{"formula": "L12 Zr3Al", "case": "(100) surface", "xc": "BEEF-vdW, on RPBE's structures", "adsorption energy of H by BEEF-vdW [eV]": -0.93}
{"formula": "TcGa31Sb8As24", "sg": "R3m, no. 160", "xc": "r2SCANh", "volume [Å³ per atom]": 24.0}